Calculated properties

crystal & space group & system & functional & remark & result \\
\hline
clean Mo(110) & - & Ga atom (in C4H10Ga; bonded to 2 C, and to 4 Mo of the surface) of reacted GaEt3 (split into C4H10Ga (on Mo) and C2H5 (on Mo)), coverage 0.89 per nm² & RPBE ΔSCF on r2SCAN+rVV10 geometries & its lab check passed, but had no case like this; its calibration, in a metal, may not carry over; other products may be lower & Ga 2p3/2 core-electron binding energy (CEBE) from E$_{F}$ on a scale anchored to one measured line 1116.02 eV \\
a-InGaZnO$_{4}$ at a low density of 5.53 g/cm³ & - & defect-free, quenched sample 3 & r2SCAN ΔSCF & such values missed their lab check; a learned potential made the glass & change in the average core-level separation E$_{b}$(O 1s) − E$_{b}$(In 3d) compared with the In$_{2}$O$_{3}$ crystal 0.20 eV; shift in mean XPS binding energy difference (O 1s − Ga 2p), referenced to crystalline β-phase Ga$_{2}$O$_{3}$ -0.21 eV; change in the average core-level separation E$_{b}$(O 1s) − E$_{b}$(Zn 2p) compared with the ZnO crystal -0.38 eV \\
amorphous indium gallium zinc oxide with an atomic ratio of In:Ga:Zn = 4:2:3 & - & O atom (neighbours Zn at 2.05 Å (which has 4 O), In at 2.14 Å (5 O), In at 2.17 Å (6 O), In at 2.27 Å (5 O); 2.54 Å from the defect) at an O vacancy (charge 0; the missing O was bonded to 3 In and 1 Zn; nearest metals In at 1.7 Å, In at 2.1 Å, Zn at 2.4 Å, In at 2.7 Å and Zn at 3.1 Å) & r2SCAN with half a core hole & such values missed their lab check; a learned potential made the glass; it may ionize in a larger cell & O K-edge XANES onset shift (same atom, with defect minus without) -0.29 eV; O K-edge NEXAFS centroid shift referenced to the same atom without the defect -0.01 eV \\
Si$_{28}$B$_{6}$P$_{4}$O$_{75}$ model of BPSG with three B and two P for every 14 Si & - & reaction P-O + NH3 → P-NH2 + H-O of one molecule with one P-O bond, at one 1.57 Å bond picked as typical, with the attacked P bonded to 4 O, and the leaving O to 1 P and 1 Si at an angle of 138° to the bond & rev-vdW-DF2 on r2SCAN+rVV10 geometries & the same calculation in r2SCAN+rVV10 missed its lab check on reaction energies; the glass is a bond-switching model & reaction energy ΔE referenced to the isolated molecule and the bare glass, negative if favorable 0.26 eV \\
oxygen vacancy near the a-SiO$_{2}$/a-InGaZnO$_{4}$ interface (model 2) & - & 0.5 Å into the amorphous SiO2 from interface 2, at a site bonded to 1 Si + 2 Zn & r2SCAN & one site in one model; one charge is only metastable; includes a wider rearrangement of the stack; not converged with the cell's size; the same calculation in HSE06 missed its lab check & trap energy E$_{T}$ − E$_{V}$ for the +2/+1 transition, with respect to the a-InGaZnO$_{4}$ valence band 2.24 eV; trap energy E$_{T}$ − E$_{V}$ for the +2/0 transition, with respect to the a-InGaZnO$_{4}$ valence band 1.76 eV \\
TaSi$_{2}$ (tantalum silicide) & P6$_{2}$22 & W$_{Ta}$ & RPBE on r2SCAN geometries & not checked against measurements & W impurity formation energy, referenced to bulk W and bulk Ta 0.67 eV \\
amorphous indium gallium zinc oxide with an atomic ratio of In:Ga:Zn = 1:4:1 & - & Ga atom (bonded to 5 O; 2.38 Å from the defect) at interstitial H (charge -1; as a hydroxyl; nearest metals Ga at 2.4 Å, Ga at 2.4 Å, Ga at 2.4 Å, Ga at 2.5 Å and Ga at 2.8 Å) & HSE06 on r2SCAN geometries & such values missed their lab check; a learned potential made the glass; it may ionize in a larger cell; metals trap two of the electrons, and in HSE06 such forms are almost never as stable as charge +1 & ⁷¹Ga quadrupolar coupling constant C_Q 21.3 MHz \\
clean W(110) & - & reaction Mo(CO)6 → Mo(CO)6* (between the inhibitors) at a full inhibitor layer of (dimethylamino)trimethylsilane (bound by SiMe3(NMe2) → SiC5H14N* + ½ H2; 2.0 per nm²), 1.48 nm² cell & optB88-vdW//r2SCAN+rVV10 & not checked against measurements; the inhibitors move aside, over an unknown barrier; the top may be a constrained point on the way into the layer & apparent activation energy relative to the separated reactants -0.34 eV \\
AlN, layered hexagonal, buckling suppressed by constraint, cation-site dopants Zn (25%) and W (8.33%) & - & stress-free, one quasi-random Al32Zn12W4N48 cell & LDA & not checked against measurements; an electronic state is unsure & a-axis length 3.324 Å; unit-cell dimension along the c axis 4.261 Å \\
α-cristobalite SiO2(101) with 4.9 single silanols per nm² & - & reaction O-MoCl4* + BEt3 → O-MoEtCl3* + BEt2Cl (ligand swap with a co-reactant; following O-H* + MoCl5 → O-MoCl4* + HCl; the grafted Mo is bonded to one O of the surface), 1.63 nm² cell & RPBE//r2SCAN+rVV10 & not checked against measurements & binding energy before reaction (negative if bound) 0.29 eV; reaction energy with both reactants and products at infinite separation 0.11 eV; energy of the adsorbed products relative to the separated reactants, before desorption 0.93 eV; E$_{des}$ of the gaseous product -0.83 eV \\
h-BN & P63/mmc & C on B's site, at the measured lattice, charge 0, spin 1/2, about C3v symmetry, nucleus: B with 3 N at 1.44 to 1.45 Å, 4.33 Å from the atom with the most spin, mean of 3 alike & r2SCAN on HSE06 geometries & in a test radical the isotropic part was over 25% off the all-electron value & ¹¹B isotropic HFCC 1.21 MHz; b(¹¹B) (A∥ = a + 2b) -0.39 MHz \\
pristine p(2×2)-reconstructed Si(100) with buckled dimers & - & Cl atom (bonded to Si, and to Si of the surface) of intact adsorbed Si2Cl6, coverage 0.85 per nm² & PBEsol ΔSCF on r2SCAN+rVV10 geometries & not checked against measurements; at best metastable, as a reacted form is lower & chemical shift ΔE$_{b}$ of the chlorine 2p3/2 binding energy relative to chlorine bonded to silicon in Si$_{2}$Cl$_{6}$ vapour -1.50 eV \\